O out-diffusion at the Ir(111) surface, the most weakly bound atom of an adsorbed layer of 10.3 O atoms/nm² (6 per cell), with the others left on the surface, from its most stable site up to 2.15 Å deep to that on the surface by r²SCAN+rVV10 on rescaled rev-vdW-DF2 geometries (remark: not checked against measurements; the saddle leads to a state with a displaced host atom) => ZPE-uncorrected overall barrier 0.49 eV
glassy InGaZnO4, In atom (bonded to 5 O; 3.64 Å from the defect) at an O vacancy holding one H (charge +1; as H on metal; the missing O was bonded to 1 In, 1 Ga and 1 Zn; nearest metals Ga at 2.0 Å, In at 2.3 Å, Zn at 2.5 Å, Ga at 2.8 Å and Ga at 3.2 Å) by LAK on r²SCAN geometries (remark: such values missed their lab check, which had only other elements; a learned potential made the glass) => ¹¹⁵In C_Q 112 MHz
dissociative ionization of gaseous Re(OH)4 by electron impact to give Re(OH)3 + OH⁺ + 2 e⁻ by B2GP-PLYP-D3(BJ)//ωB97X-D3(BJ) (remark: not checked against measurements) => thermodynamic threshold energy at 0 K 16.34 eV
cyclo[C(C(C)(CH3))CHCHC(CH2)CHCH]* → cyclo[C(C(C)(CH2))CHCHC(CH2)CHCH]* + H* on Ru(0001) by harmonic transition-state theory on RPBE//rev-vdW-DF2 => log10 k_fwd (s⁻¹) at 200 °C 4.0, log10 k_fwd (s⁻¹) at 300 °C 5.5, log10 k_fwd (s⁻¹) at 400 °C 6.6, log10 of the reverse reaction rate per site in s⁻¹ at unit coverages and 300 °C 7.2
a-InGaZnO (In:Ga:Zn = 5:1:6), O atom (neighbours Zn at 1.98 Å (which has 5 O), Zn at 1.99 Å (5 O), Zn at 2.00 Å (5 O), In at 2.12 Å (5 O)), defect-free, quenched sample 4, 1 eV broadening, energy scale calibrated to ZnO's measured peak by r²SCAN with half a core hole (remark: not checked against measurements; a learned potential made the glass) => peak absorption cross section at the oxygen K edge (1st peak out of 5) 1.43 Mb, oxygen K-edge photoabsorption cross section at peak 2 of 5 0.52 Mb, O K-edge absorption cross section at the 3rd of 5 peaks 0.53 Mb, O K-edge NEXAFS peak height (absolute cross section, 4th of 5 peaks) 0.56 Mb, O K-edge NEXAFS peak height (absolute cross section, 5th of 5 peaks) 0.57 Mb
w-Al0.75Sc0.25N with 12.5% Zr and 4.17% compensating vacancies on the cation sublattice, stress-free, one quasi-random Al28Sc12Zr6N48 cell, lowest unconstrained path found for polarization reversal in 48 formula units by HSE06 on r²SCAN+rVV10 geometries (remark: not checked against measurements) => switching barrier Eb 37.3 meV per formula unit
gaseous SeH(tBu), name: (tert-butyl)hydridoselenium by ωB97X-D3(BJ) => energy of zero-point vibrations 3.548 eV
the reaction Ti(NH2)F3* → Ti(HF)(NH)F2* on N/Ti-terminated TiN(100) by r²SCAN+rVV10//rev-vdW-DF2 (remark: the same calculation in rev-vdW-DF2 missed its lab check) => activation energy (Ea) relative to the adsorbed reactant state 3.01 eV
second transition structure in the reaction where the OH⁻ anion cleaves the Si–N bond of Si(OH)3–NHSiF3 (a molecular model of silicon nitride) in water, 3 further explicit waters, etchant at 1 mol/L, associative path; at this point: H transfer by B3LYP-D4/C-PCM => Si–N(leaving group) distance 2.041 Å, absolute value of the imaginary frequency 197 cm-1
rutile-type TiO2–ZrO2 superlattice with (100) interfaces, 2 and 1 cation planes in turn, stress-free, space group Pnn2, the ideal rutile cell's axes by PBEsol on r²SCAN+rVV10 geometries (remark: not checked against measurements; the rutile cell can't hold a distortion that may lower it) => mean Born effective charge Z*aa of Ti 5.69 e, mean Ti BEC along b 5.99 e, avg. Ti Born effective charge (BEC, cc component) 6.56 e, mean Born effective charge Z*aa of Zr 6.45 e, mean Zr BEC along b 5.95 e, avg. Zr Born effective charge (BEC, cc component) 6.45 e
a-InGaZnO (In:Ga:Zn = 5:1:3), O atom (bonded to 1 In and 3 Zn at 1.90 to 2.11 Å), defect-free, quenched sample 3 by DFT-r2SCAN (remark: such values missed their lab check; a learned potential made the glass; the sign means little, as η is near 1) => ¹⁷O NMR quadrupolar coupling parameter C_Q -1.88 MHz, EFG asymmetry parameter η 0.96
anatase cell of 8 TiO2 units in which lanthanum replaces 2 of the titanium atoms and fluorine replaces 2 of the oxygen atoms, lowest arrangement found, stress-free, space group P-1, the ideal anatase cell's axes a ≤ b by DFT-PBEsol (remark: the same calculation in PBEsol on the r2SCAN+rVV10 structure missed its lab check; the anatase cell is partly reconstructed) => electronic dielectric constant along a 5.10, high-frequency relative permittivity ε∞ in the b direction 5.61, ε∞ along c 5.41
near-interfacial V_O in an amorphous Al2O3/InGaZnO4 bilayer, both layers amorphous, 1.5 Å into the amorphous InGaZnO4 from interface 1, at a site bonded to 1 Ga + 2 In by DFT-HSE06 (remark: one site in one model; a metastable level; the glass itself may hold the carrier; the carrier is trapped on other atoms nearby; this method missed its lab check) => E(+1/0) − EV, with EV of amorphous InGaZnO4 2.54 eV, (+1/0) charge transition level below the CBM of amorphous InGaZnO4 0.08 eV, E(+1/0) − EV, with EV of amorphous Al2O3 2.14 eV, (+1/0) charge transition level below the CBM of amorphous Al2O3 3.30 eV
a-SiO2 with Si-CH3 species at an areal density of 4.1 nm⁻², etch step (*O)2Si(CH3)2 + HF(g) → (*O)2SiF(CH3) + CH4(g) (HF replacing CH3), at the Si that starts bonded to O at 1.64, O at 1.65, C at 1.84 and C at 1.85 Å, whose 1.84 Å bond breaks, 1.45 nm² cell by r²SCAN+rVV10 (remark: may include the release of crowding strain; one patch of a glass that a learned potential made; one site of one small amorphous model) => zero-point correction ΔE_ZPE to the energy of reaction from isolated reactants to isolated products 0.01 eV
substitutional P at the Ti site 5.1 Å below the Si/Ti-terminated TiSi(210) surface, axes b < c < a, P relaxes off the site by BEEF-vdW on rescaled rev-vdW-DF2 geometries (remark: the same calculation in rev-vdW-DF2 missed its lab check on pure metals) => E_subst for P replacing Ti, with μ(P) = E(PH3, gas) − (3/2)E(H2, gas) and μ(Ti) = E(solid Ti) per atom 3.41 eV
a-HfO2 with a surface OH coverage of 6.7 per nm², reaction SiMe3Cl → SiMe3* + Cl* (SiMe3Cl = chlorotrimethylsilane), 1.19 nm² cell by optB88-vdW//r²SCAN+rVV10 (remark: not checked against measurements; one patch of a glass that a learned potential made) => reaction energy to the adsorbed products relative to the separated reactants (annealed surface) -1.52 eV
PtAl2 (space group Fm-3m), (211) face by r²SCAN+rVV10//rev-vdW-DF2 (remark: not checked against measurements; the surface reconstructs far from this termination) => work function Φ 4.39 eV
amorphous In-Ga-Zn oxide (In:Ga:Zn = 10:1:1), In atom (bonded to 6 O at 2.15 to 2.32 Å), defect-free, quenched sample 1 by HSE06 on r²SCAN geometries (remark: such values missed their lab check, which had only other elements; a learned potential made the glass; the sign means little, as η is near 1) => ¹¹⁵In C_Q 147 MHz
anatase TiO2 (space group I41/amd), cobalt in an interstitial position by DD-RSH-CAM (remark: a lower state may be missing; less sure for a partly filled d or f shell; this method missed its lab check) => charge-state transition level (4+/3+) referenced to the VBM 1.16 eV, charge-state transition level (4+/3+) under the CBM 3.50 eV, charge-state transition level (3+/2+) referenced to the VBM 2.36 eV, charge-state transition level (3+/2+) under the CBM 2.30 eV, charge-state transition level (2+/+) referenced to the VBM 4.31 eV, charge-state transition level (2+/+) under the CBM 0.35 eV
clean β-Ga2O3(010), reaction GaCl3(PMe3)2* + 3 H* (on O) → Ga vacancy holding 3 H + GaCl3(PMe3)2(g) at a top Ga atom (originally bonded to 3 O), 1.37 nm² cell by rev-vdW-DF2//r²SCAN+rVV10 (remark: not checked against measurements; a state may be metastable; the surface is metastable, as it has a lower form) => etch product desorption energy 2.56 eV
Os_W point defect in suspended monolayer 2H-WSe2 by r²SCAN+rVV10 (remark: not checked against measurements) => neutral defect formation energy referenced to hcp Os and bcc W 2.65 eV
polar orthorhombic (Pca21) Hf0.5Zr0.5O2 with Ba on 6.25% of the cation sites and compensating vacancies on 3.12% of the O sites, stress-free, one quasi-random Hf15Zr15Ba2O62 cell, single domain, axis 1 the long one and 3 along the polarization as counted from fluorite by DFT-r2SCAN (remark: not checked against measurements) => 33 component of the piezoelectric strain tensor d -2.0 pm/V, 31 component of the piezoelectric strain tensor d -3.4 pm/V, 32 component of the piezoelectric strain tensor d -4.5 pm/V, 15 component of the piezoelectric strain tensor d -5.7 pm/V, 24 component of the piezoelectric strain tensor d 5.5 pm/V, clamped-film piezoelectric coefficient d33,f along c -4.30 pm/V
Au2InGa2 (space group P63/mmc), (11-20) top surface, current along [1-100], single crystal with fully diffuse surfaces by r²SCAN + a Boltzmann size-effect model (remark: not checked against measurements; its bulk resistivity comes from a calculation that missed its lab check) => resistivity at 295 K for a film thickness of 5 nm 20.4 μΩ-cm, resistivity at 295 K for a film thickness of 10 nm 15.1 μΩ-cm, resistivity at 295 K for a film thickness of 20 nm 12.2 μΩ-cm
dissociative attachment process e + WH6 → H⁻ + WH5 in the gas phase by ωB97M-V//ωB97X-D3(BJ) (remark: not checked against measurements) => thermodynamic threshold energy at 0 K 1.93 eV